| Compound | Symmetry | Case | Theory | Remark | Surface energy [J/m²] |
|---|---|---|---|---|---|
| BaZnO2 | Pna2_1 | (0 1 0) surface, 7.3 Å slab | PBEsol+D3(BJ) | doubtful: it includes the strain energy of another functional's geometry | 1.0 |
| MgZn4S4Te | R3m | (11-20) surface, 7.9 Å slab | hybrid DFT (HSE06) | - | 0.3 |
| CsUAuSe3 | Cmcm | (1 1 0) surface, 8.0 Å slab | r²SCAN+SOC | doubtful: it includes the strain energy of another functional's geometry | 0.4 |
| Ca4Pt3 | R-3m | (10-11) surface, 8.3 Å film | DFT (r2SCAN) | - | 0.9 |
| Hf3ZnO | Cmcm | (1 1 0) surface, 9.6 Å slab | DFT (PBEsol) | - | 2.1 |
| Cd3HgS2Se2 | R3m | (11-20) surface, 6.3 Å slab | DFT (PBEsol) | - | 0.4 |
| NiCu2Al2 | Cm | (0 1 0) surface, 5.3 Å slab | WC | doubtful: it includes the strain energy of another functional's geometry | 2.1 |
| Hf3Zr2CN4 | I4/mmm | (1 1 0) surface, 6.8 Å slab | DFT (r2SCAN) | doubtful: it includes the strain energy of another functional's geometry | 1.6 |
| Cd2HgSe2Te | Imm2 | (100) surface, 11.0 Å film | DFT (r2SCAN) | - | 0.3 |
| Y3AsS2 | P-3m1 | (11-20) surface, 7.9 Å slab | DFT-LDA | doubtful: it includes the strain energy of another functional's geometry | 1.4 |
| Cd2Zn3S4Se | I-4m2 | (1 0 0) surface, 7.9 Å slab | MACE-MPA-0 (machine-learned potential) | - | 0.3 |
| Y3GaSe2 | Immm | (0 1 0) surface, 8.6 Å slab | hybrid DFT (HSE06) | doubtful: it includes the strain energy of another functional's geometry | 0.7 |